Relaxed structures from a DFT study of an adatom of Mg on free-standing monolayer 2H-MoTe2

They can include metastable forms and reference structures, such as a clean host or a free molecule. Learned potentials proposed many of the starting structures, and made any amorphous part.

A slab (MgMo36Te72, charge +2), relaxed in r2SCAN+rVV10:
109
Lattice="21.2375 0 0 -10.6187 18.3922 0 0 0 20" pbc="T T F"
Te 8.852 5.111 7.349
Te 12.386 5.111 7.349
Te 10.619 8.172 7.349
Te 0 2.048 7.449
Te 10.619 2.049 7.351
Te 14.157 2.05 7.368
Te 17.688 2.05 7.391
Te 3.551 2.05 7.391
Te 7.081 2.05 7.368
Te -1.779 5.1 7.384
Te 1.78 5.1 7.384
Te 5.316 5.108 7.367
Te 15.922 5.107 7.368
Te -3.544 8.171 7.354
Te 0 8.159 7.366
Te 3.544 8.172 7.354
Te 7.084 8.172 7.351
Te 14.154 8.172 7.351
Te -5.314 11.237 7.353
Te -1.772 11.238 7.353
Te 1.773 11.238 7.353
Te 5.314 11.238 7.354
Te 8.854 11.236 7.368
Te 12.384 11.235 7.368
Te -7.091 14.301 7.383
Te -3.552 14.313 7.366
Te 0.001 14.309 7.352
Te 3.553 14.313 7.367
Te 7.093 14.302 7.384
Te 10.619 14.293 7.391
Te -8.845 17.369 7.449
Te -5.312 17.384 7.383
Te -1.769 17.376 7.354
Te 1.771 17.376 7.354
Te 5.313 17.384 7.384
Te 8.846 17.369 7.449
Mo 10.619 6.131 9.148
Mo 15.924 9.194 9.15
Mo 0 12.262 9.146
Mo 0.001 0.001 9.24
Mo 3.576 0.032 9.211
Mo 7.093 0.005 9.166
Mo 10.619 0.005 9.15
Mo 14.146 0.005 9.166
Mo 17.663 0.032 9.212
Mo 1.815 3.081 9.212
Mo 5.32 3.072 9.18
Mo 8.856 3.072 9.153
Mo 12.383 3.072 9.153
Mo 15.918 3.072 9.181
Mo 19.423 3.081 9.212
Mo 0 6.115 9.175
Mo 3.551 6.14 9.166
Mo 7.089 6.133 9.153
Mo 14.149 6.133 9.153
Mo 17.687 6.14 9.166
Mo -1.775 9.193 9.152
Mo 1.776 9.193 9.152
Mo 5.314 9.194 9.15
Mo 8.852 9.188 9.153
Mo 12.386 9.187 9.153
Mo 7.077 12.248 9.166
Mo 10.619 12.25 9.18
Mo 14.161 12.248 9.166
Mo -3.545 12.258 9.151
Mo 3.546 12.258 9.152
Mo -5.323 15.335 9.175
Mo -1.769 15.333 9.151
Mo 1.77 15.333 9.152
Mo 5.324 15.335 9.176
Mo 8.859 15.281 9.212
Mo 12.38 15.28 9.212
Te 10.619 2.047 10.95
Te 7.082 8.173 10.95
Te 14.156 8.173 10.95
Te -1.768 11.241 10.945
Te 1.768 11.241 10.945
Te -3.531 14.3 10.95
Te 0 14.303 10.945
Te 0.001 2.131 10.963
Te 3.589 2.072 11.005
Te 7.109 2.051 10.962
Te 14.13 2.051 10.962
Te 17.649 2.072 11.005
Te 5.331 5.131 10.962
Te 8.857 5.114 10.95
Te 12.381 5.114 10.95
Te 15.907 5.131 10.962
Te -1.794 5.156 10.981
Te 1.795 5.157 10.981
Te -3.547 8.189 10.955
Te 0 8.184 10.95
Te 3.547 8.19 10.955
Te 10.619 8.165 10.95
Te -5.3 11.226 10.955
Te 5.3 11.226 10.955
Te 8.841 11.211 10.963
Te 12.397 11.211 10.962
Te 10.619 14.249 11.005
Te -7.05 14.26 10.98
Te 3.532 14.301 10.951
Te 7.051 14.26 10.981
Te -8.772 17.327 10.962
Te 8.774 17.327 10.963
Te -5.255 17.368 10.981
Te -1.753 17.369 10.954
Te 1.754 17.37 10.955
Te 5.256 17.369 10.981
Mg 0.002 -0.001 12.651

A slab (MgMo36Te72, charge +2), relaxed in r2SCAN+rVV10:
109
Lattice="21.2375 0 0 -10.6187 18.3922 0 0 0 20" pbc="T T F"
Te 7.082 2.048 7.295
Te 10.616 2.048 7.295
Te 3.547 2.054 7.319
Te 14.151 2.054 7.319
Te -1.77 5.1 7.33
Te 1.783 5.11 7.319
Te 5.313 5.111 7.301
Te 8.849 5.112 7.29
Te 12.385 5.111 7.301
Te 15.915 5.11 7.319
Te -3.543 8.162 7.311
Te 0.004 8.162 7.311
Te 3.545 8.175 7.296
Te 7.081 8.173 7.29
Te 10.616 8.173 7.29
Te 14.153 8.174 7.296
Te -5.313 11.237 7.297
Te -1.77 11.234 7.297
Te 1.773 11.238 7.297
Te 5.312 11.235 7.295
Te 8.849 11.235 7.302
Te 12.386 11.235 7.295
Te -7.091 14.308 7.311
Te -3.544 14.308 7.297
Te 0.005 14.308 7.297
Te 3.552 14.308 7.311
Te 7.084 14.294 7.319
Te 10.614 14.293 7.319
Te -8.857 17.375 7.33
Te -5.318 17.38 7.311
Te -1.77 17.375 7.297
Te 1.779 17.38 7.311
Te 5.317 17.375 7.33
Te 0.016 2.053 7.372
Te 17.682 2.053 7.372
Te 8.849 17.352 7.372
Mo 3.533 0.011 9.121
Mo 7.081 0.009 9.097
Mo 10.617 0.009 9.097
Mo 14.165 0.011 9.122
Mo 1.819 3.094 9.141
Mo 5.325 3.069 9.106
Mo 8.849 3.071 9.092
Mo 12.373 3.069 9.106
Mo 15.879 3.094 9.142
Mo 0.006 6.119 9.121
Mo 3.55 6.142 9.106
Mo 7.084 6.134 9.091
Mo 10.614 6.134 9.091
Mo 14.147 6.142 9.106
Mo 17.692 6.119 9.122
Mo -1.77 9.191 9.099
Mo 1.778 9.194 9.097
Mo 5.315 9.194 9.092
Mo 8.849 9.19 9.091
Mo 12.383 9.193 9.092
Mo 15.92 9.194 9.097
Mo 7.074 12.247 9.106
Mo 10.623 12.247 9.106
Mo -3.542 12.26 9.092
Mo 0.002 12.261 9.092
Mo 3.546 12.255 9.097
Mo 14.152 12.255 9.097
Mo -5.314 15.33 9.099
Mo -1.77 15.329 9.092
Mo 1.774 15.33 9.099
Mo 5.323 15.328 9.122
Mo 8.849 15.269 9.142
Mo 12.375 15.327 9.121
Mo -1.77 3.088 9.153
Mo -10.599 18.381 9.152
Mo 7.059 18.381 9.153
Te 7.097 2.046 10.898
Te 10.601 2.046 10.898
Te 0.043 2.069 10.897
Te 3.594 2.05 10.922
Te 14.104 2.05 10.922
Te 17.655 2.068 10.897
Te -1.77 5.147 10.932
Te 5.328 5.12 10.897
Te 8.849 5.113 10.89
Te 12.369 5.12 10.897
Te 1.803 5.153 10.922
Te 15.895 5.153 10.922
Te -3.546 8.187 10.898
Te 0.007 8.187 10.898
Te 3.551 8.188 10.898
Te 7.083 8.172 10.89
Te 10.615 8.172 10.89
Te 14.147 8.188 10.898
Te -5.308 11.24 10.891
Te -1.77 11.243 10.889
Te 1.769 11.24 10.891
Te 5.303 11.223 10.898
Te 8.849 11.218 10.897
Te 12.395 11.223 10.898
Te -7.071 14.293 10.898
Te -3.537 14.304 10.889
Te -0.002 14.304 10.889
Te 3.532 14.293 10.898
Te 7.058 14.255 10.922
Te 10.64 14.255 10.922
Te 8.849 17.321 10.897
Te -8.816 17.351 10.931
Te -5.295 17.37 10.898
Te -1.77 17.369 10.891
Te 1.755 17.37 10.898
Te 5.276 17.352 10.932
Mg 19.468 1.022 12.71

A slab (MgMo36Te72), relaxed in r2SCAN+rVV10:
109
Lattice="21.2375 0 0 -10.6187 18.3922 0 0 0 20" pbc="T T F"
Te 3.542 2.041 6.936
Te 7.081 2.04 6.931
Te 10.619 2.04 6.931
Te 14.158 2.041 6.936
Te 1.769 5.112 6.935
Te 5.309 5.108 6.929
Te 8.85 5.107 6.924
Te 12.391 5.108 6.929
Te 15.932 5.112 6.936
Te -3.536 8.169 6.944
Te -0.002 8.169 6.944
Te 3.538 8.177 6.93
Te 7.079 8.175 6.924
Te 10.621 8.175 6.924
Te 14.162 8.177 6.93
Te -5.307 11.242 6.938
Te -1.769 11.239 6.942
Te 1.769 11.242 6.937
Te 5.307 11.242 6.931
Te 8.85 11.242 6.929
Te 12.393 11.242 6.931
Te -7.083 14.312 6.946
Te -3.54 14.307 6.942
Te 0.002 14.307 6.942
Te 3.545 14.312 6.945
Te 7.077 14.306 6.936
Te 10.623 14.306 6.937
Te -5.316 17.372 6.946
Te -1.769 17.369 6.939
Te 1.778 17.372 6.945
Te -0.008 2.039 6.975
Te 17.708 2.039 6.974
Te -1.769 5.091 6.965
Te -8.864 17.38 6.966
Te 5.326 17.38 6.966
Te 8.85 17.381 6.975
Mo 3.539 0.006 8.745
Mo 7.081 0.002 8.732
Mo 10.619 0.001 8.732
Mo 14.16 0.006 8.745
Mo 1.79 3.078 8.728
Mo 5.315 3.065 8.726
Mo 8.85 3.066 8.723
Mo 12.385 3.065 8.726
Mo 15.911 3.077 8.727
Mo 0.006 6.128 8.744
Mo 3.542 6.136 8.726
Mo 7.082 6.132 8.719
Mo 10.618 6.132 8.719
Mo 14.157 6.135 8.726
Mo 17.695 6.128 8.744
Mo -5.309 9.197 8.731
Mo -1.769 9.196 8.738
Mo 1.772 9.197 8.731
Mo 5.311 9.196 8.723
Mo 8.85 9.194 8.719
Mo 12.389 9.196 8.723
Mo -7.079 12.261 8.732
Mo -3.539 12.262 8.735
Mo 0.001 12.262 8.735
Mo 3.541 12.261 8.731
Mo 7.077 12.258 8.726
Mo 10.622 12.258 8.726
Mo -5.309 15.328 8.739
Mo -1.769 15.327 8.736
Mo 1.771 15.328 8.739
Mo 5.316 15.325 8.745
Mo 8.85 15.305 8.728
Mo 12.384 15.325 8.745
Mo -0.002 0.002 8.784
Mo 17.701 0.002 8.783
Mo -1.769 3.063 8.783
Te 7.084 2.048 10.522
Te 10.616 2.048 10.522
Te 3.554 2.055 10.532
Te 14.146 2.054 10.532
Te 1.787 5.117 10.532
Te 5.316 5.113 10.516
Te 8.85 5.112 10.515
Te 12.384 5.113 10.516
Te 15.914 5.117 10.531
Te -3.542 8.178 10.531
Te 0.005 8.178 10.53
Te 3.546 8.177 10.521
Te 7.083 8.173 10.515
Te 10.618 8.173 10.514
Te 14.154 8.176 10.521
Te -5.31 11.239 10.527
Te -1.769 11.241 10.531
Te 1.772 11.239 10.527
Te 5.311 11.235 10.522
Te 8.85 11.233 10.516
Te 12.388 11.234 10.522
Te -7.078 14.3 10.532
Te -3.538 14.305 10.531
Te 0 14.305 10.531
Te 3.54 14.3 10.531
Te 7.082 14.288 10.532
Te 10.618 14.288 10.533
Te -5.304 17.373 10.532
Te -1.769 17.373 10.527
Te 1.766 17.373 10.532
Te 0.03 2.061 10.559
Te 17.671 2.061 10.559
Te -1.769 5.127 10.554
Te 8.85 17.338 10.559
Te -8.833 17.362 10.556
Te 5.295 17.362 10.555
Mg 19.469 1.022 13.076

A slab (MgMo36Te72, net moment 2 μB), relaxed in r2SCAN+rVV10:
109
Lattice="21.2375 0 0 -10.6187 18.3922 0 0 0 20" pbc="T T F"
Te 7.069 2.043 7.228
Te 10.62 2.043 7.21
Te 14.171 2.043 7.228
Te 0.002 2.117 7.214
Te 3.528 2.052 7.24
Te 17.714 2.05 7.241
Te -1.774 5.125 7.236
Te 1.779 5.126 7.237
Te 5.309 5.11 7.216
Te 8.85 5.105 7.212
Te 12.391 5.105 7.212
Te 15.933 5.108 7.216
Te -3.535 8.183 7.211
Te 0.002 8.182 7.215
Te 3.54 8.184 7.211
Te 7.078 8.17 7.214
Te 10.621 8.168 7.206
Te 14.163 8.169 7.213
Te -5.301 11.234 7.207
Te -1.766 11.246 7.213
Te 1.771 11.247 7.213
Te 5.306 11.236 7.207
Te 8.844 11.231 7.228
Te 12.398 11.23 7.228
Te -7.073 14.286 7.211
Te -3.549 14.313 7.231
Te 0.002 14.312 7.21
Te 3.553 14.314 7.23
Te 7.077 14.288 7.212
Te 10.62 14.269 7.216
Te -5.328 17.377 7.225
Te -1.773 17.375 7.215
Te 1.776 17.375 7.215
Te 5.331 17.377 7.226
Te -8.893 17.356 7.326
Te 8.897 17.356 7.325
Mo 3.572 0.028 9.041
Mo 10.62 0.004 9.008
Mo 17.671 0.026 9.041
Mo -1.768 3.094 9.045
Mo 1.773 3.093 9.044
Mo 5.302 3.079 9.024
Mo 8.854 3.064 9.008
Mo 12.387 3.063 9.008
Mo 15.938 3.077 9.024
Mo 7.08 6.126 9.008
Mo 10.621 6.129 9.004
Mo 14.162 6.125 9.008
Mo -3.551 6.152 9.016
Mo 0.001 6.151 9.024
Mo 3.556 6.154 9.016
Mo -5.302 9.198 9.007
Mo -1.766 9.203 9.009
Mo 1.77 9.203 9.009
Mo 5.307 9.199 9.007
Mo 8.853 9.178 9.007
Mo 12.389 9.178 9.007
Mo 10.621 12.24 9.022
Mo -7.049 12.251 9.016
Mo -3.539 12.254 9.009
Mo 0.002 12.272 9.007
Mo 3.544 12.255 9.009
Mo 7.053 12.253 9.016
Mo 8.847 15.195 9.041
Mo 12.395 15.193 9.041
Mo -5.332 15.334 9.023
Mo -1.762 15.334 9.01
Mo 1.766 15.334 9.01
Mo 5.335 15.334 9.023
Mo -3.542 18.384 9.017
Mo 3.545 18.385 9.017
Mo 0.001 0.191 9.074
Te 7.085 2.045 10.803
Te 10.62 2.044 10.805
Te 14.155 2.045 10.804
Te 3.553 2.065 10.836
Te 17.689 2.064 10.835
Te 5.319 5.123 10.814
Te 8.853 5.108 10.8
Te 12.388 5.107 10.8
Te 15.923 5.122 10.814
Te -1.786 5.159 10.818
Te 1.79 5.159 10.817
Te -3.538 8.192 10.808
Te 0.002 8.196 10.812
Te 3.543 8.193 10.809
Te 7.079 8.17 10.799
Te 10.621 8.165 10.805
Te 14.163 8.169 10.799
Te -5.294 11.227 10.813
Te -1.764 11.248 10.803
Te 1.768 11.248 10.802
Te 5.299 11.229 10.813
Te 8.839 11.216 10.801
Te 12.403 11.215 10.801
Te -7.051 14.262 10.841
Te -3.537 14.306 10.796
Te 0.002 14.309 10.806
Te 3.541 14.307 10.797
Te 7.055 14.264 10.841
Te -8.841 17.325 10.756
Te 8.845 17.325 10.759
Te -5.296 17.37 10.828
Te -1.764 17.372 10.806
Te 1.766 17.372 10.806
Te 5.299 17.37 10.828
Te 0.002 2.19 10.901
Te 10.621 14.237 10.857
Mg 10.627 18.329 12.794

A slab (MgMo36Te72), relaxed in r2SCAN+rVV10:
109
Lattice="21.2375 0 0 -10.6187 18.3922 0 0 0 20" pbc="T T F"
Te 0.003 2.04 6.987
Te 3.541 2.039 6.978
Te 7.081 2.039 6.972
Te 10.622 2.039 6.977
Te 14.16 2.04 6.988
Te 17.7 2.022 7.015
Te -1.768 5.095 6.989
Te 1.771 5.105 6.975
Te 5.311 5.105 6.971
Te 8.851 5.105 6.971
Te 12.392 5.105 6.976
Te 15.931 5.096 6.988
Te -3.537 8.165 6.98
Te 0.001 8.169 6.976
Te 3.541 8.171 6.973
Te 7.081 8.171 6.969
Te 10.622 8.171 6.972
Te 14.162 8.169 6.976
Te -5.307 11.236 6.977
Te -1.767 11.236 6.978
Te 1.772 11.237 6.975
Te 5.311 11.237 6.976
Te 8.851 11.237 6.977
Te 12.39 11.237 6.974
Te -7.082 14.304 6.981
Te -3.537 14.302 6.976
Te 0.007 14.304 6.981
Te 3.55 14.306 6.989
Te 7.081 14.3 6.985
Te 10.613 14.306 6.987
Te -8.855 17.371 6.986
Te -5.308 17.366 6.975
Te -1.766 17.366 6.977
Te 1.78 17.371 6.987
Te 5.327 17.376 7.017
Te 8.835 17.376 7.019
Mo 0.012 0.012 8.788
Mo 14.153 0.011 8.788
Mo 17.698 -0.001 8.838
Mo -1.752 3.057 8.788
Mo 1.776 3.066 8.775
Mo 5.314 3.063 8.767
Mo 8.849 3.062 8.767
Mo 12.385 3.066 8.775
Mo 15.915 3.059 8.788
Mo -3.538 6.124 8.78
Mo 0.006 6.129 8.773
Mo 3.543 6.127 8.767
Mo 7.081 6.128 8.764
Mo 10.62 6.128 8.767
Mo 14.157 6.129 8.773
Mo -5.307 9.192 8.771
Mo -1.767 9.191 8.772
Mo 1.771 9.193 8.769
Mo 5.313 9.19 8.767
Mo 8.85 9.189 8.766
Mo 12.39 9.193 8.768
Mo -3.538 12.259 8.771
Mo 0.004 12.257 8.772
Mo 3.54 12.253 8.773
Mo 7.08 12.252 8.775
Mo 10.624 12.254 8.773
Mo 14.159 12.256 8.771
Mo -5.306 15.324 8.771
Mo -1.768 15.323 8.772
Mo 1.775 15.326 8.78
Mo 5.323 15.31 8.788
Mo 8.84 15.307 8.787
Mo 12.386 15.326 8.78
Mo -7.075 18.387 8.773
Mo -3.538 18.389 8.769
Mo 0 18.389 8.774
Te 3.549 2.042 10.565
Te 7.081 2.041 10.563
Te 10.613 2.043 10.566
Te 0.023 2.052 10.591
Te 14.139 2.053 10.59
Te 17.7 2.068 10.605
Te -1.761 5.113 10.573
Te 1.779 5.11 10.567
Te 5.314 5.106 10.561
Te 8.849 5.107 10.56
Te 12.384 5.111 10.567
Te 15.924 5.114 10.574
Te -3.537 8.173 10.569
Te 0.004 8.173 10.566
Te 3.543 8.17 10.561
Te 7.081 8.168 10.561
Te 10.62 8.17 10.561
Te 14.159 8.174 10.565
Te -5.307 11.236 10.565
Te -1.768 11.236 10.564
Te 1.771 11.233 10.567
Te 5.31 11.227 10.566
Te 8.852 11.228 10.564
Te 12.392 11.233 10.567
Te -7.076 14.3 10.566
Te -3.538 14.301 10.566
Te 0 14.3 10.568
Te 3.538 14.291 10.573
Te 7.081 14.276 10.592
Te 10.625 14.291 10.574
Te -8.836 17.368 10.576
Te -5.304 17.367 10.566
Te -1.771 17.367 10.566
Te 1.761 17.368 10.576
Te 5.287 17.352 10.603
Te 8.876 17.352 10.6
Mg 7.077 18.389 13.031

A slab (MgMo36Te72, charge +1, net moment 1 μB), relaxed in r2SCAN+rVV10:
109
Lattice="21.2375 0 0 -10.6187 18.3922 0 0 0 20" pbc="T T F"
Te -0.002 2.039 7.235
Te 3.543 2.046 7.194
Te 7.078 2.046 7.179
Te 10.619 2.046 7.17
Te 14.158 2.047 7.181
Te 17.692 2.048 7.195
Te -1.776 5.101 7.192
Te 1.773 5.1 7.192
Te 5.31 5.106 7.18
Te 8.849 5.11 7.168
Te 12.386 5.111 7.168
Te 15.924 5.109 7.181
Te -3.542 8.172 7.172
Te 0 8.162 7.18
Te 3.542 8.171 7.171
Te 7.081 8.174 7.169
Te 10.618 8.175 7.167
Te 14.155 8.175 7.171
Te -5.311 11.239 7.172
Te -1.771 11.237 7.171
Te 1.772 11.237 7.17
Te 5.312 11.24 7.17
Te 8.852 11.242 7.179
Te 12.386 11.241 7.181
Te -7.086 14.306 7.191
Te -3.547 14.31 7.18
Te 0.001 14.307 7.17
Te 3.548 14.311 7.178
Te 7.089 14.307 7.191
Te 10.62 14.302 7.193
Te -8.853 17.373 7.235
Te -5.313 17.379 7.191
Te -1.769 17.373 7.171
Te 1.771 17.373 7.171
Te 5.314 17.38 7.191
Te 8.853 17.375 7.235
Mo -0.001 -0.001 9.036
Mo 3.559 0.022 9.004
Mo 7.088 0.002 8.976
Mo 10.62 0.003 8.966
Mo 14.151 0.003 8.976
Mo 17.679 0.024 9.004
Mo 1.798 3.07 9.004
Mo 5.314 3.067 8.985
Mo 8.851 3.069 8.968
Mo 12.384 3.071 8.968
Mo 15.922 3.069 8.986
Mo 19.437 3.072 9.005
Mo 0 6.12 8.984
Mo 3.545 6.135 8.977
Mo 7.083 6.132 8.967
Mo 10.618 6.133 8.964
Mo 14.151 6.132 8.969
Mo 17.691 6.137 8.978
Mo -1.773 9.192 8.969
Mo 1.773 9.193 8.968
Mo 5.312 9.196 8.966
Mo 8.851 9.194 8.967
Mo 12.385 9.194 8.968
Mo 15.926 9.196 8.968
Mo -7.075 12.256 8.977
Mo -3.542 12.259 8.968
Mo 0.001 12.261 8.964
Mo 3.543 12.26 8.967
Mo 7.077 12.256 8.975
Mo 10.618 12.259 8.984
Mo -5.316 15.332 8.983
Mo -1.768 15.331 8.968
Mo 1.77 15.331 8.967
Mo 5.317 15.333 8.983
Mo 8.86 15.3 9.004
Mo 12.381 15.299 9.004
Te 7.095 2.048 10.771
Te 10.618 2.046 10.763
Te 14.141 2.049 10.772
Te -0.002 2.094 10.784
Te 3.57 2.061 10.803
Te 17.666 2.063 10.805
Te -1.786 5.134 10.784
Te 1.784 5.133 10.784
Te 5.321 5.12 10.771
Te 8.852 5.112 10.763
Te 12.382 5.113 10.764
Te 15.914 5.122 10.772
Te -3.544 8.183 10.769
Te 0.001 8.178 10.766
Te 3.545 8.182 10.766
Te 7.081 8.175 10.762
Te 10.617 8.171 10.764
Te 14.155 8.175 10.763
Te -5.303 11.233 10.768
Te -1.768 11.239 10.761
Te 1.77 11.239 10.76
Te 5.304 11.233 10.766
Te 8.845 11.226 10.77
Te 12.393 11.226 10.771
Te -7.063 14.281 10.784
Te -3.533 14.302 10.765
Te 0.001 14.303 10.761
Te 3.535 14.303 10.764
Te 7.066 14.282 10.782
Te 10.62 14.271 10.804
Te -8.805 17.345 10.784
Te 8.805 17.346 10.786
Te -5.28 17.371 10.783
Te -1.759 17.37 10.767
Te 1.761 17.37 10.767
Te 5.281 17.371 10.783
Mg 0.002 0.002 12.833

A slab (MgMo36Te72, charge +1, net moment 1 μB), relaxed in r2SCAN+rVV10:
109
Lattice="21.2375 0 0 -10.6187 18.3922 0 0 0 20" pbc="T T F"
Te 3.541 2.047 7.14
Te 7.08 2.045 7.12
Te 10.62 2.044 7.122
Te 14.158 2.046 7.141
Te 1.773 5.107 7.141
Te 5.308 5.109 7.125
Te 8.849 5.11 7.114
Te 12.389 5.109 7.123
Te 15.925 5.108 7.14
Te -3.539 8.165 7.135
Te 0.002 8.163 7.138
Te 3.541 8.173 7.123
Te 7.079 8.175 7.114
Te 10.618 8.175 7.113
Te 14.158 8.173 7.121
Te -5.31 11.237 7.122
Te -1.768 11.234 7.126
Te 1.773 11.238 7.126
Te 5.31 11.24 7.123
Te 8.848 11.242 7.124
Te 12.387 11.239 7.12
Te -7.086 14.308 7.133
Te -3.541 14.306 7.124
Te 0.005 14.307 7.126
Te 3.549 14.31 7.138
Te 7.082 14.304 7.141
Te 10.616 14.302 7.138
Te -5.315 17.376 7.133
Te -1.768 17.373 7.124
Te 1.779 17.375 7.136
Te 0.005 2.045 7.178
Te 17.695 2.045 7.177
Te -1.77 5.098 7.156
Te -8.856 17.374 7.152
Te 5.319 17.376 7.158
Te 8.849 17.366 7.179
Mo 3.537 0.006 8.94
Mo 7.082 0.006 8.92
Mo 10.619 0.004 8.922
Mo 14.162 0.006 8.944
Mo 1.797 3.08 8.949
Mo 5.319 3.066 8.925
Mo 8.849 3.069 8.914
Mo 12.381 3.068 8.925
Mo 15.902 3.08 8.949
Mo 0.005 6.122 8.943
Mo 3.544 6.135 8.927
Mo 7.082 6.133 8.912
Mo 10.617 6.133 8.911
Mo 14.152 6.136 8.924
Mo 17.695 6.127 8.942
Mo -1.77 9.192 8.926
Mo 1.775 9.195 8.923
Mo 5.313 9.195 8.915
Mo 8.849 9.193 8.911
Mo 12.385 9.195 8.913
Mo 15.925 9.195 8.92
Mo -3.54 12.26 8.918
Mo 0.002 12.261 8.92
Mo 3.543 12.258 8.923
Mo 7.076 12.255 8.926
Mo 10.622 12.255 8.924
Mo 14.156 12.257 8.919
Mo -5.311 15.328 8.923
Mo -1.769 15.328 8.918
Mo 1.772 15.328 8.927
Mo 5.318 15.328 8.944
Mo 8.852 15.295 8.949
Mo 12.383 15.325 8.939
Mo -1.77 3.074 8.97
Mo -10.606 18.385 8.968
Mo 7.073 18.388 8.972
Te 3.572 2.049 10.736
Te 7.091 2.046 10.716
Te 10.609 2.047 10.716
Te 0.024 2.055 10.736
Te 14.127 2.051 10.737
Te 17.672 2.059 10.737
Te 1.791 5.131 10.739
Te 5.323 5.115 10.715
Te 8.85 5.113 10.707
Te 12.376 5.117 10.715
Te 15.906 5.133 10.735
Te -3.545 8.184 10.723
Te 0.005 8.182 10.723
Te 3.548 8.181 10.718
Te 7.083 8.173 10.709
Te 10.616 8.173 10.708
Te 14.15 8.182 10.715
Te -5.309 11.239 10.714
Te -1.77 11.242 10.715
Te 1.77 11.239 10.717
Te 5.307 11.229 10.719
Te 8.85 11.226 10.714
Te 12.392 11.229 10.715
Te -7.072 14.295 10.72
Te -3.537 14.304 10.714
Te -0.002 14.304 10.716
Te 3.535 14.297 10.724
Te 7.072 14.275 10.738
Te 10.631 14.274 10.736
Te 8.852 17.342 10.736
Te -8.825 17.356 10.747
Te -5.297 17.37 10.72
Te -1.769 17.37 10.714
Te 1.759 17.37 10.725
Te -1.77 5.132 10.75
Te 5.29 17.36 10.752
Mg 19.447 1.028 12.887

A slab (MgMo36Te72, charge +1, net moment 1 μB), relaxed in HSE06:
109
Lattice="21.0747 0 0 -10.5374 18.2512 0 0 0 20" pbc="T T F"
Te 0.005 2.031 7.146
Te 3.516 2.032 7.115
Te 7.026 2.029 7.102
Te 10.536 2.029 7.102
Te 14.047 2.032 7.115
Te 17.557 2.031 7.146
Te -1.756 5.063 7.125
Te 1.761 5.07 7.115
Te 5.269 5.07 7.105
Te 8.781 5.071 7.098
Te 12.293 5.07 7.105
Te 15.801 5.071 7.115
Te -3.513 8.105 7.112
Te 0.001 8.105 7.113
Te 3.514 8.112 7.103
Te 7.025 8.111 7.098
Te 10.536 8.111 7.098
Te 14.048 8.112 7.102
Te -5.27 11.153 7.104
Te -1.756 11.15 7.105
Te 1.758 11.153 7.105
Te 5.269 11.152 7.103
Te 8.781 11.152 7.105
Te 12.293 11.152 7.102
Te -7.031 14.198 7.112
Te -3.515 14.197 7.105
Te 0.003 14.197 7.105
Te 3.519 14.198 7.113
Te 7.027 14.191 7.115
Te 10.536 14.191 7.115
Te -8.787 17.241 7.125
Te -5.274 17.242 7.112
Te -1.756 17.239 7.104
Te 1.762 17.241 7.112
Te 5.275 17.241 7.125
Te 8.781 17.231 7.146
Mo 3.509 0.006 8.908
Mo 7.026 0.004 8.894
Mo 10.536 0.004 8.894
Mo 14.053 0.006 8.908
Mo 5.276 3.043 8.897
Mo 8.781 3.044 8.889
Mo 12.286 3.043 8.897
Mo -1.756 3.052 8.93
Mo 1.782 3.056 8.914
Mo 15.781 3.056 8.914
Mo 0.003 6.077 8.909
Mo 3.517 6.089 8.898
Mo 7.027 6.085 8.888
Mo 10.535 6.085 8.888
Mo 14.045 6.09 8.897
Mo 17.559 6.078 8.908
Mo -1.756 9.123 8.897
Mo 1.76 9.125 8.894
Mo 5.271 9.124 8.89
Mo 8.781 9.123 8.888
Mo 12.291 9.124 8.889
Mo 15.802 9.125 8.894
Mo -3.513 12.167 8.892
Mo 0.001 12.167 8.892
Mo 3.515 12.164 8.894
Mo 7.022 12.161 8.897
Mo 10.54 12.161 8.897
Mo 14.047 12.164 8.893
Mo -5.271 15.211 8.896
Mo -1.756 15.21 8.892
Mo 1.758 15.211 8.897
Mo 5.276 15.21 8.909
Mo 8.781 15.18 8.914
Mo 12.287 15.209 8.908
Mo -10.528 18.246 8.93
Mo 7.016 18.246 8.93
Te 0.02 2.039 10.688
Te 3.54 2.033 10.697
Te 7.034 2.03 10.683
Te 10.528 2.03 10.683
Te 14.022 2.033 10.697
Te 17.542 2.04 10.688
Te -1.756 5.091 10.706
Te 1.775 5.091 10.697
Te 5.279 5.075 10.682
Te 8.781 5.072 10.677
Te 12.284 5.076 10.681
Te 15.788 5.091 10.697
Te -3.517 8.119 10.685
Te 0.004 8.119 10.686
Te 3.519 8.118 10.684
Te 7.027 8.11 10.678
Te 10.535 8.11 10.677
Te 14.043 8.118 10.683
Te 5.266 11.145 10.684
Te 8.781 11.142 10.681
Te 12.297 11.144 10.683
Te -5.268 11.154 10.681
Te -1.756 11.155 10.68
Te 1.756 11.154 10.681
Te -7.02 14.188 10.685
Te -3.511 14.194 10.68
Te -0.002 14.195 10.681
Te 3.508 14.188 10.686
Te 7.016 14.169 10.697
Te 10.547 14.169 10.697
Te -8.762 17.226 10.706
Te -5.26 17.237 10.685
Te -1.756 17.237 10.681
Te 1.748 17.237 10.686
Te 5.25 17.227 10.706
Te 8.781 17.214 10.688
Mg 19.318 1.014 12.902
